Calculated properties

formula & symmetry & case & functional & remark & formation energy E_f [eV] \\
\hline
Hf1 Se3 Te1 Zr1 & Pm & Hfᵢ⁰, 24-atom supercell, elemental reference states & SCAN+rVV10 & doubtful: it includes the strain energy of another functional's geometry & -0.85 \\
Ir1 O3 & R3̄c & Va_O⁰, in the oxygen-rich limit, using a cell of 32 atoms & DFT-HSE06 & doubtful: it includes the strain energy of another functional's geometry & 1.56 \\
Nb2 Pd9 Y1 & P4/mmm & Va_Nb⁰, 24-atom supercell, elemental reference states & PET-OMat-S (machine-learned potential) & - & 1.28 \\
Ga1 Mg1 Ni1 Sr1 & R3m & Ga_Ni⁰, 32-atom supercell, elemental reference states & MS0 & doubtful: it includes the strain energy of another functional's geometry & -0.29 \\